| Crystal | Symmetry | Case | Method | Remark | Surface energy [J/m2] |
|---|---|---|---|---|---|
| (11-20) GaAlAsSb surface | P3m1 | d_slab = 4.2 Å | PET-OMat-S (machine-learned potential) | - | 0.42 |
| Al4GeO8 | C2/m | (001) surface, 15.1 Å film | PBE | doubtful: it includes the strain energy of another functional's geometry | 1.40 |